Calculated properties

gaseous Ta(NtBu)(OEt)3 | PBE0-D3(BJ) | d_Ta-N (central atom-ligand bond) 1.767 Å | d_Ta-O (central atom-ligand bond) 1.898 Å | partial charge on the central Ta from IAO population analysis 1.60 e | Bader partial charge on the Ta centre 2.75 e
gaseous Ta(NtBu)F, name: (tert-butylimido)fluorotantalum | ωB97X-D3(BJ) | Ta–N distance 1.737 Å | Ta–F distance 1.876 Å | bond angle ∠(F–Ta–N) 115 deg